Computed values

We ran r2SCAN on half-Heusler TaFeSb (F$\bar{4}$3m) and found that its harmonic average of the effective mass of holes over crystal directions is 0.918 m_e.
We ran PBEsol on hexagonal FrLaS$_{2}$ (P6$_{3}$/mmc) and found that its harmonic average of the effective mass of holes over crystal directions is 0.859 m_e, its arithmetic mean of the Voigt and Reuss shear moduli is 20.60 GPa, its Hill Young's modulus E$_{H}$ is 52.78 GPa, its C11 is 69.54 GPa and its C12 is 27.24 GPa.
We ran r2SCAN on rhombohedral Cu$_{3}$VS$_{3}$Se (R3m) and found that its harmonic average of the effective mass of holes over crystal directions is 0.684 m_e.
When rhombohedral Ga$_{3}$Al$_{4}$As$_{7}$ (R3m) is calculated with OFR2, the harmonic average of the effective mass of holes over crystal directions is 0.200 m_e.
We ran PBEsol on rhombohedral ordered BeS$_{0.2}$Te$_{0.8}$ (R3m) and found that its harmonic average of the effective mass of holes over crystal directions is 0.307 m_e.
When rhombohedral SnHfO$_{3}$ (R$\bar{3}$c) is calculated with PBEsol, the harmonic average of the effective mass of holes over crystal directions is 0.539 m_e and the energy relative to the R3m phase is 66.70 meV atom⁻¹.
When trigonal Sn$_{2}$TiO$_{4}$ (P$\bar{3}$m1) is calculated with LDA, the harmonic average of the effective mass of holes over crystal directions is 1.521 m_e.
We ran vdW-DF3-opt1 on CdMg2ZnSeTe3 (Amm2) and found that its harmonic average of the effective mass of holes over crystal directions is 0.288 m_e.
When cubic K$_{3}$VSe$_{4}$ (I$\bar{4}$3m) is calculated with TM, the harmonic average of the effective mass of holes over crystal directions is 0.894 m_e.
When SiCN2 (Pmn21) is calculated with r2SCAN, the harmonic average of the effective mass of holes over crystal directions is 0.580 m_e, the highest Γ-point phonon frequency of the simulation cell is 1189 1/cm and the alloy formation enthalpy from the Pnnm parent compounds CN and SiN is 251.9 meV atom⁻¹.
We ran HSE06 on rhombohedral MgAl$_{2}$HfO$_{6}$ (R3) (remark: doubtful) and found that its harmonic average of the effective mass of holes over crystal directions is 1.085 m_e.
When tetragonal Ag$_{2}$CuPSe$_{4}$ (I$\bar{4}$) is calculated with LAK, the harmonic average of the effective mass of holes over crystal directions is 0.804 m_e.
When Al2SiSe (I-42d) is calculated with PBEsol, the harmonic average of the effective mass of holes over crystal directions is 0.558 m_e, the arithmetic mean of the Voigt and Reuss shear moduli is 31.23 GPa, the Hill Young's modulus E$_{H}$ is 80.43 GPa, the C11 is 89.52 GPa and the C12 is 51.43 GPa.
We ran rVV10 on triclinic AuInTe$_{2}$ (P1) (remark: doubtful: the gap is so narrow that the bands may be inverted) and found that its harmonic average of the effective mass of holes over crystal directions is 0.492 m_e.
We ran PBEsol on trigonal BaCa$_{2}$Mg$_{6}$Sb$_{6}$ (P$\bar{3}$1m) and found that its harmonic average of the effective mass of holes over crystal directions is 0.223 m_e, its arithmetic mean of the Voigt and Reuss shear moduli is 26.26 GPa, its Hill Young's modulus E$_{H}$ is 64.94 GPa, its highest Γ-point phonon frequency of the simulation cell is 253.9 1/cm, its alloy formation enthalpy from the P$\bar{3}$m1 parent compounds CaMg$_{2}$Sb$_{2}$ and BaMg$_{2}$Sb$_{2}$ is 14.22 meV atom⁻¹ and its VRH Poisson's ratio is 0.237.
When tetragonal LiSr$_{2}$AgO$_{4}$ (P4/mmm) is calculated with r2SCAN (remark: doubtful: two programs disagree under PBEsol), the harmonic average of the effective mass of holes over crystal directions is 1.032 m_e.